SnAg2TeSe2 (Cmc2_1); r2SCAN+rVV10; flatness of the equilibrium shape: 1.12; share of the equilibrium shape on its main form of face: 29 %; mean surface energy of the equilibrium shape: 0.34 J/m²
W3AlScO12 (P2_13); DFT-r2SCAN; flatness of the equilibrium shape: 1; elongation of the equilibrium shape: 1
Ti35N36 (P2/m); DFT-r2SCAN; flatness of the equilibrium shape: 1.05; share of the equilibrium shape on its main form of face: 36 %
Au (P4_132); r2SCAN+rVV10; flatness of the equilibrium shape: 1; elongation of the equilibrium shape: 1; formation energy of a 5 nm particle: 0.231 eV per atom